Q: What does PBE give for a substitutional Li impurity at the Ni site in orthorhombic NiPtV (No. 44) (with 11.1% lithium)?
A: The unit-cell parameter a is 2.693 Å, the b lattice parameter is 3.675 Å, the lattice constant c is 7.993 Å, the mean distance between the dopant and its 12 nearest neighbours is 2.668 Å and the relative change in volume per atom is 0.240 %.

Task: estimate the LDA result for InSnPBr (R3m).
Answer: DOS near EF (about ±0.4 eV) 0.375 states/eV per atom

Q: What does HSEsol give for a neutral Sb vacancy (site 1 of 2) in monoclinic Al₃As₂GaSb₂ (No. 6) (32 atoms per supercell)?
A: The total spin moment per cell is 0.988 Bohr magnetons and the maximum atom-resolved spin moment is 0.212 Bohr magnetons.

Q: What does PBE give for the (1 1 0) surface plane of orthorhombic GeO₄Si (No. 20) (15.2-Å-thick slab)?
A: The average nearest-neighbor distance ⟨dNN⟩ is 1.664 Å, the film thickness (nucleus to nucleus) is 14.05 Å and the shortest nearest-neighbor distance is 1.621 Å.

Task: estimate the r2SCAN result for the (11-20) surface plane of rhombohedral BInP₂ (No. 160) (5.4-Å-thick slab).
Answer: VBM depth below vacuum 4.29 eV

Q: What does PBE give for the (0 0 1) surface plane of orthorhombic N₃Ti₂Zr (No. 71) (13.9-Å-thick slab)?
A: The DOS near EF (about ±0.2 eV) is 0.395 states/eV per atom.

Q: What does HSE06@PBE give for the (11-20) surface plane of PbSb2O6-type calcium metaantimonate (7.9-Å-thick slab)?
A: The calculated Eg (direct) is 3.433 eV.

Q: What does PBE+D3 give for a 2D slab of InSbSe₂Te (remark: doubtful)?
A: The VBM depth below vacuum is 5.73 eV.

Q: What does SevenNet-0 (machine-learned potential) give for Pt2GeSi (Pmn21) (remark: without LO-TO splitting)?
A: The top zone-centre optical mode is 362 cm⁻¹.

Task: estimate the PBEsol result for the (1 0 0) surface plane of rutile vanadium(IV) oxide (9.1-Å-thick slab).
Answer: γ_surf 0.71 J/m^2

Q: What does HSE06 give for the (11-20) surface of Al2AsBi (R3m) (4.2 Å film)?
A: The VBM depth below vacuum is 5.45 eV.

Q: What does LDA give for a neutral Ga vacancy (site 1 of 4) in Ga4AlAs5 (Cm) (30-atom cell, from the pure elements)?
A: The formation energy E_f is 3.45 eV.

Task: estimate the PBE+U result for Li2CoAlO4 (C2/m).
Answer: calculated energy band gap 2.97 eV

Task: estimate the PBE result for tetragonal CdHgSe₂ (No. 115) (at a (001) biaxial strain of +0.5%).
Answer: unit-cell parameter a 4.435 Å and lattice constant c 6.181 Å

Task: estimate the PBEsol result for a film with its surfaces parallel to the (111) planes of metallic rhodium (thickness of about 11 Å, with substitution of the outermost Rh by Ir).
Answer: vacuum work function 5.64 eV

Task: estimate the PBE result for Ga3AlN4 (P3m1).
Answer: unit-cell parameter a 3.197 Å and lattice constant c 10.39 Å